*Al(CH3)3Cl → *Al(CH3)3 + *Cl on Al3Ta(110) (Al-terminated) / optB88-vdW//rev-vdW-DF2 (remark: the same calculation in rev-vdW-DF2 missed its lab check; only an estimate, as no saddle converged) / E_TS − E_IS, with the adsorbed reactant as initial state 0.36 eV
a-InGaZnO (In:Ga:Zn = 1:3:6), O atom (bonded to 1 Ga and 2 Zn at 1.84 to 1.89 Å), defect-free, quenched sample 3 / r2SCAN with semicore states (remark: such values missed their lab check; a learned potential made the glass) / nuclear quadrupole coupling constant C_Q of ¹⁷O 5.63 MHz